Simulation summary

monoclinic Mo2WRu3Ni6 in C2/m (-3.6% biaxial strain in the (001) plane, other dimensions held) was studied in HSE, where its calculated band gap equals 0.00 eV.
Within GGA-PBEsol, monoclinic CuAgAl2Br8 in C2 (remark: doubtful: it relaxed to a cell whose proportions differ from the given one's by over 8%) is found to have a total (electronic + ionic) dielectric constant of 5.1.
W2Ru2CuAl3 in P4mm was studied in GGA-PBEsol, where its B_0 equals 185 GPa.
Within SevenNet-0 (machine-learned potential), monoclinic AlGa3PAsSb2 in Pm is found to have a formation energy of -0.26 eV per atom.
orthorhombic In2Al3As3Bi2 in Imm2 was studied in PET-OMat-S (machine-learned potential), where its lowest optical phonon frequency at Γ (imaginary shown as negative) equals 28.63 cm-1, its mean κ_lat (T = 300 K) equals 4.070 W/m·K and its directionally averaged lattice thermal conductivity at room temperature without isotope scattering equals 4.071 W/m·K.
tetragonal Ag2InAlSe4 in I-4 was studied in r²SCAN+D4, where its calculated band gap equals 1.07 eV.
Within TPSS, tetragonal MoPt2Ag in P4/mmm is found to have a calculated band gap of 0.00 eV.
Within GGA-PBEsol, orthorhombic InZnRhO4 in Imma is found to have an average volume per atom of 11.8 Å³ per atom.
monoclinic disodium pentasulfide in C2/m was studied in SevenNet-l3i5 (machine-learned potential), where its G_VRH equals 7.75 GPa, its Young's modulus (Voigt–Reuss–Hill average) equals 20.94 GPa, its ν_VRH equals 0.352, its longitudinal sound velocity v_l (polycrystalline) equals 3.937 km/s, its transverse wave speed c_T in a polycrystalline solid equals 1.881 km/s and its elastic-constant Debye temperature T_D equals 223.6 K.
orthorhombic Ag2CuMg in Pmm2 was studied in GGA-PBEsol, where its D(E) averaged from about 0.2 eV below to about 0.2 eV above E_F equals 0.282 states/eV per atom, its average electron speed at the Fermi level equals 10.40 10⁵ m/s, its G_VRH equals 25.04 GPa, its Young's modulus (Voigt–Reuss–Hill average) equals 69.14 GPa, its ħω_p (directional average) equals 7.912 eV and its direction-averaged resistivity scaling figure of merit (ρ_0λ) equals 9.199 10⁻¹⁶ Ω m².
Ba2CuAu in P63/mmc was studied in CHGNet 0.3.0 (machine-learned potential) (remark: without LO-TO splitting), where its highest-frequency Γ mode without LO–TO splitting equals 112 cm-1.
tetragonal Na2HgSiS4 in I-42m (-4.5% uniaxial strain along [110]) was studied in optPBE-vdW, where its calculated band gap equals 1.14 eV.
Within r²SCAN, monoclinic NiCuAg3 in Cm (at 16 GPa) (remark: without LO-TO splitting) is found to have a highest-frequency Γ mode without LO–TO splitting of 241 cm-1.
Within PBEsol+DMFT, TiIrZnAl in F-43m is found to have a largest paramagnetic-state d-shell local moment at long times of 0.000 Bohr magnetons and a largest instantaneous d-shell magnetic moment of 1.616 Bohr magnetons.
Within AM05, tetragonal NiAg2 in I4/mmm is found to have an average volume per atom of 14.5 Å³ per atom.
Ga4NP2As in Cm (+2.4% biaxial strain in the (001) plane) was studied in GGA-PBEsol, where its average volume per atom equals 18.7 Å³ per atom.